Calculated properties

Task: estimate the DFT-PBE result for TiNiSi4 (space group P4/mmm, No. 123).
Answer: mean density of states in a window of roughly ±0.2 eV centred on E_F 0.354 states/eV per atom

Q: What does SCAN give for ordered Ta0.5Nb0.5C (space group R-3m, No. 166)?
A: The mean density of states in a window of roughly ±0.2 eV centred on E_F is 0.323 states/eV per atom and the ⟨v_F⟩ is 7.959 10⁵ m/s.

Task: estimate the DFT-PBEsol result for InBPAs (space group P3m1, No. 156) (+1.6% biaxial strain parallel to (10-10), zero out-of-plane strain).
Answer: mean density of states in a window of roughly ±0.2 eV centred on E_F 0.091 states/eV per atom, strain-induced change in total energy 6.399 meV atom⁻¹ and average in-plane stress (σ_xx + σ_yy)/2 (tensile > 0) 3.323 GPa

Q: What does WC give for B2 NiMn (space group Pm-3m, No. 221)?
A: The mean density of states in a window of roughly ±0.2 eV centred on E_F is 0.783 states/eV per atom, the ⟨v_F⟩ is 3.346 10⁵ m/s, the spin polarization P close to the Fermi level is -64.17 % and the largest local magnetic moment (spin contribution) is 3.377 μB.

Task: estimate the LAK result for HfTi2Si3 (space group Cmmm, No. 65).
Answer: mean density of states in a window of roughly ±0.2 eV centred on E_F 0.475 states/eV per atom

Q: What does DFT-PBEsol give for C54 titanium disilicide (space group Fddd, No. 70) ((001) biaxial strain, ε = +1%)?
A: The mean density of states in a window of roughly ±0.2 eV centred on E_F is 0.364 states/eV per atom, the strain-induced change in total energy is 2.746 meV atom⁻¹ and the average in-plane stress (σ_xx + σ_yy)/2 (tensile > 0) is 3.241 GPa.

Task: estimate the DFT-PBEsol result for CoAgCu2 (space group Pmm2) (+1.6% uniaxial strain along [001]).
Answer: mean density of states in a window of roughly ±0.2 eV centred on E_F 0.874 states/eV per atom, ⟨v_F⟩ 2.968 10⁵ m/s, spin polarization P close to the Fermi level -62.29 %, largest local magnetic moment (spin contribution) 1.625 μB and strain-induced change in total energy 0.977 meV atom⁻¹

Task: estimate the optB86b-vdW result for WHfTe4 (space group P3m1, No. 156) (at p = 6 GPa).
Answer: mean density of states in a window of roughly ±0.2 eV centred on E_F 0.377 states/eV per atom

Task: estimate the DFT-PBEsol result for La2Ni2Ga3Al (space group Amm2, No. 38) ((010) biaxial strain, ε = +3%).
Answer: mean density of states in a window of roughly ±0.2 eV centred on E_F 0.749 states/eV per atom, strain-induced change in total energy 18.98 meV atom⁻¹ and average in-plane stress (σ_xx + σ_yy)/2 (tensile > 0) 4.935 GPa

Q: What does DFT-PBEsol give for Nb2ZrO6 (space group Immm, No. 71) ((001) biaxial strain, ε = -1.5%)?
A: The mean density of states in a window of roughly ±0.2 eV centred on E_F is 0.977 states/eV per atom.

Task: estimate the PBE+D3(BJ) result for In2GaSeS3 (space group P3m1) (at 1.5 GPa).
Answer: mean density of states in a window of roughly ±0.2 eV centred on E_F 0.437 states/eV per atom

Q: What does DFT (LDA) give for Ba2TiVS6 (space group P-3m1) (+1.5% biaxial strain in the (11-20) plane) (remark: doubtful)?
A: The mean density of states in a window of roughly ±0.2 eV centred on E_F is 0.342 states/eV per atom.

Q: What does DFT-PBE give for IrNi3Ge2Si2 (space group Pm) (at 3 GPa)?
A: The mean density of states in a window of roughly ±0.2 eV centred on E_F is 0.288 states/eV per atom.

Q: What does vdW-DF-C09 give for Sn2S3Te (space group P3m1)?
A: The mean density of states in a window of roughly ±0.2 eV centred on E_F is 0.247 states/eV per atom.

Q: What does TPSS give for Ti4CN3 (space group Cmmm)?
A: The mean density of states in a window of roughly ±0.2 eV centred on E_F is 0.352 states/eV per atom.

Q: What does revPBE give for NbRe2 (space group P-3m1)?
A: The mean density of states in a window of roughly ±0.2 eV centred on E_F is 0.844 states/eV per atom and the ⟨v_F⟩ is 5.054 10⁵ m/s.